First-principles data

1. Li4Mg2SiSn [Cmm2, No. 35]: MACE-MPA-0 (machine-learned potential) formation energy -0.3 eV per atom
2. C2NbV [P4/mmm, No. 123]: MACE-MPA-0 (machine-learned potential) (remark: without LO-TO splitting) highest zone-center phonon 568 cm⁻¹
3. GeN4Si2Zn [I-4, No. 82], -1% uniaxial strain along [001]: MACE-MPA-0 (machine-learned potential) energy relative to the unstrained cell 0.319 meV/atom, uniaxial stress, positive in tension -0.876 GPa
4. IrRhCo2 [Cm]: DFT (PBEsol) computed band gap 0.0 eV
5. BiSb3Se6 [R3m, No. 160]: PET-OMat-S+D3(BJ) (machine-learned potential) formation energy -0.3 eV per atom
6. InN6Sc4Y [Cm, No. 8]: DFT (r2SCAN) hole mass (harmonic mean over directions) 0.426 m_e
7. BiGaGe2Te5 [P3m1, No. 156]: DFT-LDA formation energy -0.1 eV per atom
8. CuAu-type BiLi, at 2 GPa: DFT (PBEsol) change in volume -4.693 %